Simulation summary

* Al₄Cu₉Ca (I4/mcm): DFT-r2SCAN real part of the dielectric function at 633 nm -11, optical dielectric constant (imaginary part, 633 nm) 11
* Ir₆MnCr (P4/mmm): DFT-r2SCAN real part of the dielectric function at 633 nm 5.6, optical dielectric constant (imaginary part, 633 nm) 42
* Al₁₂Pd₇Ca₂ (P6̄): DFT-r2SCAN real part of the dielectric function at 633 nm -3.3, optical dielectric constant (imaginary part, 633 nm) 18
* Sn₃S₄ (R3̄m): r²SCAN+rVV10 real part of the dielectric function at 633 nm 7.7, optical dielectric constant (imaginary part, 633 nm) 1.7
* Al₁₂CuY₄ (Im3̄m): DFT-r2SCAN real part of the dielectric function at 633 nm -2.3, optical dielectric constant (imaginary part, 633 nm) 30
* AlMg₂Sc₃ (P3̄m1): DFT-r2SCAN real part of the dielectric function at 633 nm -3.9, optical dielectric constant (imaginary part, 633 nm) 21
* GaZn (C2/m): DFT-r2SCAN real part of the dielectric function at 633 nm -28, optical dielectric constant (imaginary part, 633 nm) 38
* MgIn3Sn3 (R-3): DFT-r2SCAN real part of the dielectric function at 633 nm -42, optical dielectric constant (imaginary part, 633 nm) 23